Calculated properties

Q: What does DFT-PBEsol give for C2TaTi (space group R3m, no. 160)?
A: The resistivity at 300 K is 21 μΩ cm.